VNiPt4 in Cmmm, orthorhombic by DFT (r2SCAN) -> Ni NQCC (absolute value) 8.84 MHz, highest pure quadrupole resonance frequency of nickel 4.44 MHz
V4SnC2Sb in P-6m2, hexagonal by DFT (r2SCAN) -> Sb NQCC (absolute value) 337 MHz, highest pure quadrupole resonance frequency of antimony 101 MHz